| Formula | System | Method | Remark | Result |
|---|---|---|---|---|
| α-cristobalite SiO2(101) with 4.9 single silanols per nm² | gain peak (mostly the antisymmetric Si-O stretch of O bonded to two Si) in the infrared difference spectrum (after less before, reacting groups only, field normal to the surface, 20 cm-1 line width) of the step O-H* + SiMe2(NMe2)2 → O-SiMe(NMe2)2* + CH4, 1.6 nm² cell | r2SCAN+rVV10 | such values missed their lab check in r2SCAN+rVV10; the product may have lower forms | harmonic frequency 1124 cm^-1 |
| otherwise H-covered Si(001)-2×1 | band of the antisymmetric Si-H stretch of SiH3 bonded to Ge (2 modes per cell) at the reacting site after the step SiH4(g) → SiH3* + H* (at the two atoms of one dimer (bare Si and bare Ge)), 2.4 nm² cell | rev-vdW-DF2 | the product may have lower forms | harmonic band position averaged over modes with intensities as weights 2148 cm^-1 |